First-principles data

Compound & Space group & Case & Method & Remark & Magnetization M [μB per atom] \\
\hline
NbAlCo4 & Pmma, orthorhombic & superlattice with a 2 + 2 repeat & DFT (PBEsol) & - & 0.48 \\
Mn4FeCoGe2 & P-4m2, tetragonal & superlattice with a 2 + 2 repeat & DFT (PBEsol) & doubtful & 0.63 \\
Ta8MnFeP2 & P422, tetragonal & superlattice with a 1 + 1 repeat & MS0 & - & 0.16 \\
TiMoCN & P-3m1 & - & HSE06 hybrid DFT & - & 0.23 \\